formula, symmetry, theory, result
Zn3InGa3, P63/mmc, r2SCAN meta-GGA, Ga 4s PDOS per atom integrated over occupied states 1.3; band center ε_4s − E_F of occupied Ga states -5.81 eV; Ga 4p PDOS per atom integrated over occupied states 2.2; band center ε_4p − E_F of occupied Ga states -3.94 eV
La3YSc4O12, Pm, r2SCAN meta-GGA, hull distance 13 meV atom⁻¹; cohesive energy 7.13 eV atom⁻¹; calculated density 5.57 g/cm3
CsLiHgBr4, P21/m, r2SCAN meta-GGA, r²SCAN energy gap without spin-orbit interaction 2.63 eV
Rb3Nb2S11, P21/c, r2SCAN+rVV10, Rb 4p PDOS per atom integrated over occupied states 6.0; VBM-referenced center of mass of the occupied Rb 4p partial DOS -10.58 eV; Nb 4d PDOS per atom integrated over occupied states 3.9; S 3p PDOS per atom integrated over occupied states 4.4; VBM-referenced center of mass of the occupied S 3p partial DOS -3.00 eV
Nb2RhIr5, Pbam, r2SCAN meta-GGA, reflectivity at 450 nm 66 %; reflectivity at 550 nm 62 %; reflectivity at 633 nm 63 %; reflectivity at 650 nm 62 %
Mg2CoGe, P63/mmc, r2SCAN meta-GGA, ⟨q_Bader⟩(Mg) 1.50 e; ⟨q_Bader⟩(Co) -1.90 e; ⟨q_Bader⟩(Ge) -1.09 e
NbIrCuAl, F-43m, HSE06 hybrid DFT, calculated E_g (direct) 1.57 eV; calculated band gap with SOC 0.50 eV; calculated minimum direct band gap with spin-orbit coupling 1.45 eV
Mg2Pd4Ag3, C2/m, r2SCAN meta-GGA, mean atomic volume 16.0 Å³ per atom